Calculated properties

Ti$_2$N [No. 164], neutral missing N atom, supercell size: 27 atoms by PBEsol → average DOS within approximately ±0.4 eV of the Fermi level 0.838 states/eV per atom
Al$_4$In$_4$Se$_7$S [No. 6] by rev-vdW-DF2 → mean atomic volume 26.8 Å^3/atom
BiInCs$_2$I$_6$ [No. 148], (10-10) surface, film 5.1 angstroms in thickness by HSE06 → computed smallest valence-to-conduction band gap at the same k-point 1.657 eV
Pd5Cu4 [I4/mmm], (101) surface, 10.1 Å film by PBEsol → surface energy 1.90 J/m²
Mo$_2$TiSi$_2$C$_5$ [No. 156] by HSE06 → average DOS within approximately ±0.4 eV of the Fermi level 0.359 states/eV per atom
Ti2IrAl8 [P4/mmm] by TM → average DOS within approximately ±0.4 eV of the Fermi level 0.460 states/eV per atom
GeP, neutral P antisite on the Ge site in a sheet, 48-atom supercell, P-rich conditions by r2SCAN → ΔE$_f$ 1.19 eV
Pd$_5$ZrAs [No. 123], substitutional Ta on the Zr site, 1-in-4 replacement by r2SCAN → substitution energy E$_{sub}$ 1.83 eV
Ag2GeS3 [Cc] by PBEsol → lowest zone-centre optic mode frequency (negative when imaginary) 23.64 1/cm
SnCu$_2$Cl$_6$ [No. 146], substitutional I on the Cl site (site 2 of 2), 1-in-24 replacement by HSE06+D3(BJ) (remark: doubtful) → computed largest eigenvalue gap in the neighborhood of the Fermi level 2.275 eV
KTe [No. 194], (11-20) surface, film 11.1 angstroms in thickness by HSE06 → surface energy 0.22 J/m²
chalcopyrite CdSiAs$_2$, substitutional Y on the Cd site, 1-in-8 replacement by r2SCAN → unit-cell parameter a 5.994 Å, c-axis length 10.85 Å, mean distance between the dopant and its 4 nearest neighbours 2.760 Å, change in average atomic volume 1.706 %
B2 InRh, substitutional Ni on the Rh site, Ni doping level: 25% by optB88-vdW → average DOS within approximately ±0.4 eV of the Fermi level 0.569 states/eV per atom
Sc$_6$Mg$_2$O [No. 225], (111) surface, film 10.4 angstroms in thickness by r2SCAN → surface energy 1.27 J/m²
Hg$_2$Cd$_3$SeTe$_4$ [No. 160], substitutional Cl on the Te site (next to 1 Cd and 3 Hg), 1-in-16 replacement by PBEsol (remark: doubtful: it includes the strain energy of another functional's geometry) → substitution energy E$_{sub}$ 0.04 eV
V$_2$TiHfO$_8$, slab cut parallel to the (100) plane, thickness ≈ 10 Å, indices referred to the ordered cell, S substituted for the outermost O by PBEsol → vacuum work function 6.09 eV
BiZrY [No. 129], (100) surface, film 6.5 angstroms in thickness by N12 (remark: doubtful: it includes the strain energy of another functional's geometry) → surface energy 1.37 J/m²
PtPdAuBi [F-43m] by TM (remark: doubtful) → average DOS within approximately ±0.4 eV of the Fermi level 0.387 states/eV per atom
In$_4$Sc$_4$Y$_5$ [No. 87], (101) surface, film 13.2 angstroms in thickness by r²SCAN+D3(BJ) → average DOS within approximately ±0.2 eV of the Fermi level 1.000 states/eV per atom
GaZr$_2$N [No. 160], neutral missing N atom, 28-site supercell, all Δμ = 0 relative to the elemental phases by r²SCAN-L (remark: doubtful: it includes the strain energy of another functional's geometry) → ΔE$_f$ 4.60 eV
Mo$_5$VTi$_2$ [No. 139], substitutional Ta on the vanadium site, 1-in-4 replacement by vdW-DF2 (remark: doubtful: it includes the strain energy of another functional's geometry) → substitution energy E$_{sub}$ -0.19 eV
Ni$_8$Fe$_3$ [No. 12] by EAM (force field) → Voigt–Reuss–Hill shear modulus 118.7 GPa, E$_{Hill}$ 304.8 GPa, Hill-averaged Poisson ratio 0.284, longitudinal wave velocity of the polycrystalline aggregate 6.556 km/s, polycrystalline transverse sound velocity 3.603 km/s, Debye temperature (elastic) 545.8 K
TlSe-type In$_{0.5}$Ga$_{0.5}$Te, substitutional Rh on the In site, 1-in-8 replacement by r2SCAN (remark: doubtful: the cell's symmetry or starting geometry may have kept it from a lower structure) → mean distance between the dopant and its 10 nearest neighbours 3.393 Å
ScPd7P2 [I4/mmm], neutral Pd vacancy (4-fold site), 30-atom cell, from the pure elements by MACE-MPA-0 (machine-learned potential) → ΔE$_f$ 1.00 eV
ScPd14Au [P4/mmm] by PBEsol → average DOS within approximately ±0.4 eV of the Fermi level 1.334 states/eV per atom
ScPS4, sheet by LDA → EA 4.75 eV
ZnCu$_2$PdY$_4$ [No. 166], (11-20) surface, film 4.9 angstroms in thickness by PBEsol → computed electronic band gap 0.00 eV
InZnLa$_6$ [No. 139], (100) surface, film 5.3 angstroms in thickness by r2SCAN → average DOS within approximately ±0.2 eV of the Fermi level 1.425 states/eV per atom
PtFe$_3$ [No. 194] by PBEsol → formation energy per atom -0.02 eV/atom
SrPd2Ga3 [P6/mmm], neutral Ga vacancy, 36-atom cell by HSE06 → average DOS within approximately ±0.4 eV of the Fermi level 0.416 states/eV per atom
CuTiZr [No. 107], (110) surface, film 8.6 angstroms in thickness by HSE06 → average DOS within approximately ±0.2 eV of the Fermi level 1.053 states/eV per atom
Ta2NbV2N5 [P3m1], neutral V-on-Ta antisite (site 1 of 2), 40-atom cell by r2SCAN → average DOS within approximately ±0.4 eV of the Fermi level 0.129 states/eV per atom